Computed values

At the LAK level, C₇Mo₂Si₅ (R3m, No. 160) (under biaxial strain of +1% in the (0001) plane) shows a computed energy band gap of 0.0 eV.